Simulation summary

| Crystal | Symmetry | Case | Theory | Remark | Result |
|---|---|---|---|---|---|
| TiN | Fm-3m | randomly placed Si atoms on Ti sites, 12.0 per 100 lattice sites, or 24% of the Ti sites, atoms at rest, averaged over directions | PBEsol + Kubo-Greenwood | not checked against measurements | electrical resistivity in the T → 0 limit 113 μΩ-cm; ratio of residual resistivity ρ_0 to defect content 9.4 μΩ cm per % of sites |
| gaseous ZrCpH | - | name: (cyclopentadienyl)hydridozirconium | B2GP-PLYP-D3(BJ)//ωB97X-D3(BJ) | the singlet is spin-contaminated, so the true gap is probably about twice this | E_el(S = 0) − E_el(S = 1) 0.13 eV |
| alpha-Al2O3 | R-3c, rhombohedral | substitutional Zr impurity at the Al site complexed with H in an interstitial position, C3-symmetric defect with net charge -2 | DFT-r2SCAN | - | H–Al bond length at the defect 1.621 angstrom; net spin magnetic moment 2 μ_B |
| gas-phase ion-pair formation e⁻ + BMe(OtBu) → BMe⁺ + OtBu⁻ + e⁻ | - | - | B2GP-PLYP-D3(BJ)//ωB97X-D3(BJ) | not checked against measurements | thermochemical onset at 0 K 11.64 eV |
| bare Rh(111) | - | reaction aniline → C6H6N* + H* (by C-H scission), 0.99 nm² cell | r2SCAN+rVV10 | not checked against measurements; r2SCAN+rVV10's magnetism here may be an artefact | E(adsorbed products) − E(separated reactants) -2.56 eV |
| the gas-phase dissociative ionization e⁻ + Ir(C5Me5)(CO)2 → Ir(CO)2 + C5Me5⁺ + 2 e⁻ | - | - | B2GP-PLYP-D3(BJ)//ωB97X-D3(BJ) | not checked against measurements | thermochemical onset at 0 K 11.29 eV |
| clean Cu(111) surface | - | (cyclopentadienyl)tris(dimethylamido)hafnium adsorbed on a full inhibitor layer of methanesulfonic acid (bound by MeSO3H → CH3SO3* + ½ H2; 5.4 per nm²), 1.48 nm² supercell | transition-state theory on optB88-vdW//r2SCAN+rVV10 | not checked against measurements; the reference layer relaxed to a lower form; with estimated vibrations | log10 of the rate constant for non-dissociative desorption in s⁻¹ at 150 °C 9.3; log10 of the rate constant for non-dissociative desorption in s⁻¹ at 250 °C 11.2; log10 of the rate constant for non-dissociative desorption in s⁻¹ at 350 °C 12.5 |
| Re | P63/mmc | Re migration by the vacancy mechanism, self-diffusion | optB86b-vdW on r2SCAN geometries | not checked against measurements | migration barrier in all three dimensions 1.71 eV |